Ba2 Fe1 O6 Ta1 (space group Fm-3m) | PBE+U | magnetic moment per atom 0.00 μB per atom
KCoO2 (space group Cmme), +3% biaxial strain in the (001) plane | LDA | magnetic moment per atom 0.00 μB per atom
O3-type NaCrS2 (space group R-3m) | r2SCAN+rVV10 | magnetic moment per atom 0.75 μB per atom
Ag1 Co3 Ni4 (space group P2/m) | PBE | magnetic moment per atom 0.99 μB per atom